Computed values

When an unsupported 4-cation-layer ZrO₂ (110) slab cleaved from the centrosymmetric orthorhombic Pbcn phase (2 adsorbed H₂O per face per 39 Å² surface unit cell, indices based on a 5.0 × 5.6 × 5.2 Å unit cell) is calculated with one-shot HSE06 on r²SCAN+rVV10 orbitals and geometries (remark: the same calculation in r2SCAN+rVV10 missed its lab check; the Pbcn crystal isn't quite a minimum; the bare film is only metastable; it may have no barrier to the lower form; only metastable), the [E(slab + n H₂O) − E(bare slab) − n E(H₂O)]/n is -1.653 eV.